When LiAg2H6 (P321) (-1.5% biaxial strain in the (10-10) plane) is calculated with SevenNet-0 (machine-learned potential), the volume is 9.5 Å³ per atom. When In3Ga2P5 (R3m) (-3% (0001) biaxial strain) is calculated with PBEsol, the volume is 22.2 Å³ per atom.